formula  space group  system  method  remark  relative energy vs. the Pnma polymorph [meV atom⁻¹]
Pt1 Si1  F-43m  -  LDA (VWN)  doubtful: it includes the strain energy of another functional's geometry  370.7
cubic KTaO₃  -  started as R3c  r2SCAN  -  -285.2